First-principles data

Task: estimate the HSE06 result for cubic BiSbP6 (space group P213).
Answer: calculated minimum direct energy gap 2.28 eV and calculated band gap including spin-orbit coupling 1.94 eV

Task: estimate the r²SCAN result for hexagonal Mo2PS2 (space group P63/mmc).
Answer: B0 53 GPa

Task: estimate the r²SCAN result for rhombohedral gadolinium metaborate (space group R3) (remark: the magnetic order is undecided).
Answer: largest site-resolved magnetic moment 6.92 μB, spontaneous magnetization 0.99 T and energy gain of the FM state over the most stable alternative spin configuration 0.0 meV per magnetic atom

Q: What does r²SCAN give for orthorhombic NbCoAl (space group Pnma)?
A: The atomic volume is 15 A^3/atom.

Task: estimate the r²SCAN result for a (211)-oriented tetragonal Fe2Ga surface (space group I4/mmm).
Answer: electron work function 4.2 eV

Q: What does r²SCAN+rVV10 give for a (110)-oriented orthorhombic La3InO6 surface (space group Cmc21)?
A: The electron affinity χ from a semilocal functional is 1.99 eV and the semilocal ionization energy is 5.22 eV.

Task: estimate the the RPA on formation and cohesion (on r²SCAN's orbitals) result for Sc2Th2CN3 (space group R-3m).
Answer: formation energy E_f at the RPA level -1.32 eV atom⁻¹

Q: What does r²SCAN give for a (10-12)-oriented hexagonal NbRe2N2 surface (space group P63/mmc)?
A: The electron work function is 4.4 eV.

Task: estimate the r²SCAN+rVV10 result for rhombohedral AgIrS2 (space group R-3m) (elements: metals).
Answer: minimum site-exchange energy of two unlike atoms 3.68 eV

Task: estimate the r²SCAN result for hexagonal Hf3TaMo4C8 (space group P63/mmc).
Answer: atomic volume 11 A^3/atom

Q: What does r²SCAN give for a (001)-oriented tetragonal ZrSiSb surface (space group I4/mmm)?
A: The electron work function is 5.2 eV.

Task: estimate the r²SCAN result for the (20-3) surface of Ta5WCrC5 (space group Cm).
Answer: γ_surf 2.0 J m⁻²